| crystal | case | method | remark | core-level Hf 4f7/2 binding energy (from the vacuum level of the adsorbate-free surface, calibrated to one measured line) [eV] |
|---|---|---|---|---|
| HfO$_2$(001) (monoclinic, hydroxylated, bridging OH at 7.6 nm⁻²) | surface Hf atom (bonded to 6 O, and to Cl of the adsorbate; 1.1 Å below the adsorbate-free surface's top heavy atom) beside the adsorbed product of the step O-H* + AlMe2Cl → O-AlMeCl* + CH4, coverage 0.95 per nm² | HSE06 ΔSCF on r2SCAN+rVV10 geometries | its lab check passed, but had no case like this; its calibration, in a metal, may not carry over; the product may have lower forms; less sure for a transition metal in a compound | 21.42 |